Simulation summary

clean Ge(001)-(2×1) surface, band of the scissor of SiH2 bonded to C and Ge (one mode per cell) at the reacting site after the step SiH3CH3(g) → SiH2CH3* + H* (at the two atoms of one dimer (bare Ge and bare Ge)), supercell cross-section 2.6 nm² by r²SCAN+rVV10 (remark: not checked against measurements; the product may have lower forms) → IR intensity per cell with the field normal to the surface 4.3 km/mol